Computed values

| crystal | symmetry | system | functional | remark | result |
|---|---|---|---|---|---|
| Rb5AuSe3 | P-62m | - | PET-MAD-S 1.6 (machine-learned potential) | - | ΔHf -0.99 eV atom⁻¹ |
| copper peroxide | Fd-3m | - | PBEsol | - | magnetic moment 0.32 Bohr magnetons per atom |
| PtPdCo2Si4 | Pm | uniaxial strain ∥ [010]: -1% | PBEsol | - | calculated band gap 0.00 eV |
| NbSSe | P63mc | with the lattice vectors of MoSSe | PBE+D3(BJ) | - | average DOS within approximately ±0.2 eV of the Fermi level 0.896 states/eV per atom; arithmetic mean of the Voigt and Reuss shear moduli 22.58 GPa; isotropic Young's modulus in the Voigt–Reuss–Hill (VRH) scheme 61.11 GPa; elastic stiffness constant C11 192.9 GPa; elastic stiffness constant C12 72.77 GPa; elastic stiffness constant C13 16.80 GPa |
| InAlO3 | Cm | - | revPBE+D3 | - | ΔHf -2.10 eV atom⁻¹ |
| MnPtPdNi | Pmmm | - | LAK | doubtful: it includes the strain energy of another functional's geometry | ΔHf -0.33 eV atom⁻¹ |
| Hf2ZrTi2N5 | Imm2 | - | MACE-MPA-0 (machine-learned potential) | - | atomic volume 11.1 A^3/atom |
| Ge2InSb3Te4Se4 | Cm | - | PBE | - | calculated band gap 0.00 eV |
| TiGe3C4 | P3m1 | - | LDA | - | orientationally averaged effective hole mass (harmonic average) 0.527 m₀ |
| HfSnSe4 | - | 2D form | PBEsol | - | ⟨dNN⟩ 2.675 Å; vertical height h between the lowest and highest atoms 3.177 Å; unit-cell parameter a 3.714 Å; unit-cell edge length b 6.635 Å; ⟨d⟩ from the Hf site to its 6 NNs 2.671 Å |
| TiF2Br2 | Cmmm | biaxially strained by +0.8% in the (010) plane | MACE-MPA-0+D3(BJ) (machine-learned potential) | - | atomic volume 25.6 A^3/atom |
| B2NP | Amm2 | at a pressure of 2 GPa | r2SCAN+D3(BJ) | - | longest center-to-vertex distance in the N coordination polyhedron 1.583 Å; volumetric strain -5.728 % |